Calculated properties

amorphous InGaZnO4 (cooled at 3 K/ps), O atom (bonded to 1 Ga and 3 Zn at 1.85 to 2.05 Å), defect-free, quenched sample 1
functional: HSE06 on r²SCAN geometries
remark: such values missed their lab check; a learned potential made the glass
C_Q (e²qQ/h) of ¹⁷O: 2.29 MHz